First-principles data

Formula & Case & Functional & Remark & abs(E$_{vac}$(top face) − E$_{vac}$(bottom face)) [eV] \\
\hline
isolated slab with 3 metal-atom layers built from bulk P42/nmc Hf$_{0.5}$Zr$_{0.5}$O$_{2}$ in the (100) orientation & indices defined for lattice constants 3.6, 3.6, 5.2 Å, hafnium and zirconium occupying alternate planes, nothing adsorbed & r2SCAN+rVV10 & not checked against measurements; the film left that phase as it relaxed, and what it became depends on the search & 0.43 \\